Calculated properties

a β-Ga2O3(-201) slab in vacuum (6 cation layers, bulk space group C2/m) (6 H2O adsorbed per side per 45 Å², (2×1) surface unit cell, indices of the 12.2 × 3.0 × 5.8 Å bulk cell) was studied in LDA on r2SCAN+rVV10 geometries (remark: not checked against measurements), where its energy relative to the bulk β (C2/m) phase and free H2O at 0 K equals -412.5 meV per cation.